DFT results

r²SCAN predicts that ScMgRh4Al2 (P4/mmm) has an E_f of -1.04 eV per atom. r²SCAN gives AgPtPuO6 (P-31c) a Pu-site μ_spin magnitude (incl. SOC) of 1.25 Bohr magnetons. r²SCAN predicts that MnCrN2 (P63/mmc) has an interband part of Im ε(ω) at a photon energy of 3 eV of 13 and an interband part of Im ε(ω) at a photon energy of 5 eV of 11. r²SCAN predicts that Mg16PdAl12 (Cm) has a density of states at the Fermi level of 0.32 per eV per atom. r²SCAN predicts that YAuSn (P63mc) has an absorption cross section per particle volume (C_abs/V) for a small sphere immersed in water, 400 to 700 nm of 11 μm²/μm³ and an absorption cross section per particle volume (C_abs/V) for a small sphere immersed in water, 700 to 1350 nm of 2.5 μm²/μm³. r2SCAN+rVV10 gives (NO2)IrF6 (Cmmm) an energy above the hull (EAH) of 0.0 meV atom⁻¹, a cohesive energy per atom of 3.61 eV per atom, a density of 4.70 g/cm^3 and a formation energy per atom including spin-orbit coupling of -1.296 eV per atom. r2SCAN+U predicts that Mn2AlO4 (Pnma) has a n(Mn 3d) per atom summed over filled states of 5.0, a Mn 3d-band center vs. VBM (occupied states) of -3.30 eV, a n(Al 3p) per atom summed over filled states of 0.7, an Al 3p-band center vs. VBM (occupied states) of -5.11 eV, a n(O 2p) per atom summed over filled states of 5.2 and an O 2p-band center vs. VBM (occupied states) of -4.11 eV. r²SCAN predicts that Fe6Ni5Ga (Immm) has a fractional change in magnetic moment per fractional change in volume of 0.51 and an inverse volume compressibility of 186 GPa.